- LaIn2 in P6/mmm: SCAN+rVV10 formation energy from the elements -0.7 eV atom⁻¹